Simulation summary

r²SCAN run on Ca3Al2Te2O12 (001) surface (P1, No. 1) finished: surface energy γ = 1.18 J/m^2
r²SCAN+rVV10 run on PNF2 (Cmc21, No. 36) finished: modulus of rigidity = 8 GPa, elastic modulus = 21 GPa
r²SCAN run on MgSc8SiS10 (P-1, No. 2) finished: magnetic moment = 0.00 Bohr magnetons per atom
HSE run on La4O5Se (P-3m1, No. 164) finished: calculated bandgap = 3.48 eV